First-principles data

crystal  space group  case  functional  result
Co3Pd2Ni3  R3m  -  PET-OMat-S (machine-learned potential)  atomic volume 12.1 A^3/atom
MgZr6N  P-1  Vac_Zr× (14-fold site), vs. pure elements, 24 atoms/cell  r²SCAN  E_f 2.89 eV